- rhombohedral LuCo3 [R-3m, No. 166]: BLYP site-resolved spin magnetic moment of Lu 0.16 μ_B, site-resolved spin magnetic moment of Co 1.50 μ_B